Computed values

trigonal GaZn$_{2}$Y$_{3}$ (P$\bar{3}$m1), +2.4% biaxial strain in the (0001) plane, other dimensions held by rev-vdW-DF2 → density of states within about 0.2 eV of the Fermi level 0.927 states/eV per atom
trigonal Zr$_{2}$Hf$_{2}$CN$_{3}$ (P3m1) by DFT-r2SCAN → density of states within about 0.2 eV of the Fermi level 0.245 states/eV per atom
monoclinic Co$_{7}$Cr$_{3}$ (C2/m), on the lattice of Cr3Ir7 by DFT-r2SCAN → density of states within about 0.2 eV of the Fermi level 0.874 states/eV per atom, spin polarisation near the Fermi level 39.75 %, largest spin moment on one atom 3.106 μB
cubic WCl$_{3}$ (tungsten(III) chloride) (Pm$\bar{3}$m) by BEEF-vdW (remark: doubtful: a missing or small moment may come from starting with too little spin, or none) → density of states within about 0.2 eV of the Fermi level 1.123 states/eV per atom, mean Fermi velocity 3.851 10⁵ m/s
hexagonal MnCaPH (P6$_{3}$mc) by DFT-HSE06 (remark: not the ground state) → density of states within about 0.2 eV of the Fermi level 0.205 states/eV per atom, spin polarisation near the Fermi level -55.92 %, largest spin moment on one atom 4.232 μB
monoclinic ordered Sn$_{0.5}$Ge$_{0.125}$Si$_{0.375}$ (Cm) by DFT (LDA) → density of states within about 0.2 eV of the Fermi level 0.064 states/eV per atom
Nb2AlC MAX phase (P63/mmc), +2.4% uniaxial strain along [11-20] by MS-PBEl → density of states within about 0.2 eV of the Fermi level 0.387 states/eV per atom
tetragonal Al$_{5}$RhNb (P4/mmm) by DFT-r2SCAN → density of states within about 0.2 eV of the Fermi level 0.422 states/eV per atom, shear modulus (Hill average) 75.13 GPa, Young's modulus (Hill average) 190.6 GPa, elastic constant C11 235.1 GPa, elastic constant C12 75.00 GPa, elastic constant C13 89.56 GPa